First-principles data

We ran PET-OMat-S (machine-learned potential) on zinc-blende Sn0.5Ge0.5 and found that its HV (empirical estimate) is 4.076 GPa, its polycrystalline longitudinal sound velocity is 3.870 km s⁻¹, its polycrystalline shear wave velocity is 2.258 km s⁻¹ and its Debye temperature from elastic constants is 240.0 K.
We ran GAM on Ga2AlN2P in No. 44 and found that its HV (empirical estimate) is 12.31 GPa, its polycrystalline longitudinal sound velocity is 7.233 km s⁻¹, its polycrystalline shear wave velocity is 4.333 km s⁻¹ and its Debye temperature from elastic constants is 587.1 K.
When Ga4As3Sb in P-43m is calculated with DFT (PBEsol), the HV (empirical estimate) is 5.692 GPa, the polycrystalline longitudinal sound velocity is 4.592 km s⁻¹, the polycrystalline shear wave velocity is 2.647 km s⁻¹ and the Debye temperature from elastic constants is 302.8 K.
When Al2Ga2PAs3 in No. 216 is calculated with GFN1-xTB (tight binding), the HV (empirical estimate) is 4.772 GPa, the polycrystalline longitudinal sound velocity is 5.047 km s⁻¹, the polycrystalline shear wave velocity is 2.762 km s⁻¹ and the Debye temperature from elastic constants is 324.8 K.
We ran PET-OMat-S (machine-learned potential) on InSb and found that its HV (empirical estimate) is 2.474 GPa, its polycrystalline longitudinal sound velocity is 3.320 km s⁻¹, its polycrystalline shear wave velocity is 1.745 km s⁻¹ and its Debye temperature from elastic constants is 175.1 K. Experiment gives it a Vickers hardness of 2.2 GPa (sphalerite, 50 g load), a longitudinal speed of sound of 3.59 km/s (293 K), a transverse speed of sound of 1.91 km/s (293 K) and a Debye temperature of 200 K (calorimetric, limit at 0 K).
We ran MACE-MPA-0 (machine-learned potential) on Ge7Sn in P-43m and found that its HV (empirical estimate) is 4.922 GPa, its polycrystalline longitudinal sound velocity is 4.527 km s⁻¹, its polycrystalline shear wave velocity is 2.486 km s⁻¹ and its Debye temperature from elastic constants is 283.4 K.
When diamond-cubic Ge in Fd-3m is calculated with GFN1-xTB (tight binding), the HV (empirical estimate) is 4.922 GPa, the polycrystalline longitudinal sound velocity is 4.776 km s⁻¹, the polycrystalline shear wave velocity is 2.567 km s⁻¹ and the Debye temperature from elastic constants is 294.3 K. In experiments on it, the Vickers hardness is 7.5 GPa (single crystal, 300 K), the longitudinal speed of sound is 5.32 km/s, the transverse speed of sound is 3.2 km/s (cubic) and the Debye temperature is 375 K (0 K, from elastic constants).
We ran GFN1-xTB (tight binding) on Si and found that its HV (empirical estimate) is 7.099 GPa, its polycrystalline longitudinal sound velocity is 8.316 km s⁻¹, its polycrystalline shear wave velocity is 4.707 km s⁻¹ and its Debye temperature from elastic constants is 556.4 K. Experimentally, it has a Knoop hardness of 1150 kgf/mm², or 11.28 GPa (diamond, 300 K), a longitudinal speed of sound of 8.43 km/s (approximate, anisotropic), a transverse speed of sound of 5845 m/s (diamond, 298 K) and a Debye temperature of 640 K.